First-principles data

## tetragonal TcKRb<sub>2</sub>O<sub>4</sub> (#82)
MACE-MPA-0 (machine-learned potential) results
remark: without LO-TO splitting
top zone-centre optical mode: 716 1/cm

## Mg2PtPd (Cmmm)
PET-MAD-S 1.6 (machine-learned potential) results
remark: without LO-TO splitting
top zone-centre optical mode: 300 1/cm

## orthorhombic Pd<sub>7</sub>Fe<sub>2</sub> (#69)
r²SCAN+rVV10 results
V/N: 14.3 Å³ per atom

## hexagonal PbFe<sub>3</sub>Ge<sub>2</sub> (#187)
BEEF-vdW results
V/N: 17.1 Å³ per atom

## Ga3AlSbAs3 (P3m1)
GFN1-xTB (tight binding) results
lowest zone-centre optic mode frequency (negative when imaginary): 27.42 1/cm

## monoclinic GaCuAg (#9)
r²SCAN results
V/N: 14.7 Å³ per atom

## orthorhombic WHfB<sub>2</sub> (#38)
r²SCAN results
DOS near E<sub>F</sub> (about ±0.2 eV): 0.155 states/eV per atom
avg. Fermi velocity v<sub>F</sub>: 5.228 10⁵ m/s
direction-averaged Drude plasma frequency: 3.320 eV
orientation-averaged ρλ product: 27.14 10⁻¹⁶ Ω m²

## monoclinic AlLa (#11)
HSE06 results
V/N: 30.0 Å³ per atom